DFT results

Crystal & Symmetry & Case & Theory & Outer atoms move out from slab middle (O) [Å] & Outer atoms move out from slab middle (Li) [Å] \\
\hline
Li2GeO3 & Cmc21 & (110) surface, ending in LiO over LiGeO & DFT-r2SCAN & 0.06 & 0.02 \\